Task: estimate the r2SCAN meta-GGA result for CaCuIn3 (I4mm).
Answer: average Bader charge of Ca 1.41 e, average Bader charge of Cu -0.60 e and average Bader charge of In -0.27 e

Task: estimate the r2SCAN meta-GGA result for monoclinic Ba2ReO5(OH) (Cm).
Answer: average Bader charge of Ba 1.65 e, average Bader charge of Re 3.03 e, average Bader charge of O -1.15 e and average Bader charge of H 0.58 e

Q: What does r2SCAN+rVV10 give for trigonal Li2CeBr6 (P-31c)?
A: The average Bader charge of Li is 0.91 e, the average Bader charge of Ce is 2.05 e and the average Bader charge of Br is -0.64 e.

Q: What does r2SCAN meta-GGA give for MgCu2Zn (P4/mmm)?
A: The average Bader charge of Mg is 1.56 e, the average Bader charge of Cu is -0.82 e and the average Bader charge of Zn is 0.07 e.

Q: What does r2SCAN meta-GGA give for cubic Mn7Co (Im-3m)?
A: The average Bader charge of Mn is 0.07 e and the average Bader charge of Co is -0.50 e.

Task: estimate the r2SCAN+rVV10 result for triclinic C14H10Hg2S2 (P-1).
Answer: average Bader charge of Hg 0.60 e, average Bader charge of C -0.16 e, average Bader charge of H 0.05 e and average Bader charge of S 0.26 e

Q: What does r2SCAN meta-GGA give for hexagonal SmPdPb (P-62m)?
A: The average Bader charge of Sm is 1.52 e, the average Bader charge of Pd is -1.10 e and the average Bader charge of Pb is -0.42 e.

Task: estimate the r2SCAN meta-GGA result for monoclinic Sc5Zr4N10 (C2/m).
Answer: average Bader charge of Sc 1.86 e, average Bader charge of Zr 2.27 e and average Bader charge of N -1.84 e

Task: estimate the r2SCAN+U result for Ba3TiTa2O9 (P-1).
Answer: average Bader charge of Ba 1.58 e, average Bader charge of Ti 1.82 e, average Bader charge of Ta 2.88 e and average Bader charge of O -1.37 e

Q: What does r2SCAN meta-GGA give for orthorhombic CaSn5 (Cmmm)?
A: The average Bader charge of Ca is 1.35 e and the average Bader charge of Sn is -0.27 e.

Q: What does r2SCAN meta-GGA give for MgTaB4 (P6/mmm)?
A: The average Bader charge of Mg is 1.67 e, the average Bader charge of Ta is 1.57 e and the average Bader charge of B is -0.81 e.

Q: What does r2SCAN meta-GGA give for orthorhombic BaSrCuGe2Si (Fmmm)?
A: The average Bader charge of Ba is 1.23 e, the average Bader charge of Sr is 1.38 e, the average Bader charge of Cu is -0.33 e, the average Bader charge of Ge is -0.82 e and the average Bader charge of Si is -0.64 e.

Q: What does r2SCAN meta-GGA give for monoclinic Sr3Pd2As4 (C2/m)?
A: The average Bader charge of Sr is 1.44 e, the average Bader charge of Pd is -0.64 e and the average Bader charge of As is -0.76 e.

Q: What does r2SCAN meta-GGA give for monoclinic La8CoRh2Cu (P2/m)?
A: The average Bader charge of La is 0.97 e, the average Bader charge of Co is -1.85 e, the average Bader charge of Rh is -2.09 e and the average Bader charge of Cu is -1.73 e.

Q: What does r2SCAN meta-GGA give for trigonal W2Mo (P-3m1)?
A: The average Bader charge of W is -0.08 e and the average Bader charge of Mo is 0.16 e.

Q: What does r2SCAN+U give for Cu3MgO4 (Pmm2)?
A: The average Bader charge of Cu is 1.15 e, the average Bader charge of Mg is 1.76 e and the average Bader charge of O is -1.30 e.